the gas-phase protolysis SiH3N(CH3)2 + CH3C(O)OH → SiH2(N(CH3)2)(OC(CH3)(O)) + H2
functional: PW6B95-D3(BJ)//ωB97X-D3(BJ)
reaction enthalpy at 298 K: -100.5 kJ/mol

the gas-phase protolysis MoF5 + (CH3)3CNH2 → Mo((CH3)3CNH)F4 + HF
functional: ωB97M-V//ωB97X-D3(BJ)
remark: this method missed its lab check on transition metals' reaction enthalpies
reaction enthalpy at 298 K: -42.5 kJ/mol
Gibbs energy of reaction at 100 °C and 1 bar: -26.0 kJ/mol
Gibbs energy of reaction at 200 °C and 1 bar: -21.7 kJ/mol
Gibbs energy of reaction at 300 °C and 1 bar: -17.5 kJ/mol
Gibbs energy of reaction at 400 °C and 1 bar: -13.5 kJ/mol